Li2AgBi [Pm-3m, #221] by RPBE (remark: doubtful: it includes the strain energy of another functional's geometry) -> formation enthalpy -0.24 eV/atom
La2NiAlO6 [P4/mmm] by PBEsol -> formation enthalpy -2.79 eV/atom
Pt2Ir2SiGe3 [Pm] by PBEsol -> formation enthalpy -0.54 eV/atom
Al4TeSeS2 [P3m1, #156] by PET-OMAD-S+D3(BJ) (machine-learned potential) -> formation enthalpy -0.60 eV/atom
Pb3SnS2Te2 [P4/mmm, #123] by r²SCAN -> formation enthalpy -0.43 eV/atom
WMoO6 [P21] by r2SCAN+rVV10 (remark: doubtful: it includes the strain energy of another functional's geometry) -> formation enthalpy -2.23 eV/atom
Ga2Ni2Sn [P4/mbm, #127] by r²SCAN (remark: doubtful: it includes the strain energy of another functional's geometry) -> formation enthalpy -0.07 eV/atom
ZrS [P63/mmc, #194] by MACE-MPA-0 (machine-learned potential) -> formation enthalpy -1.58 eV/atom